| Formula | Symmetry | Method | Remark | Highest Γ-point phonon frequency [cm⁻¹] |
|---|---|---|---|---|
| MgCdTe2 | P3m1 | PET-OMAD-S (machine-learned potential) | without LO-TO splitting | 243 |
| Sb2Al2P3As | P3m1 | LDA | without LO-TO splitting | 441 |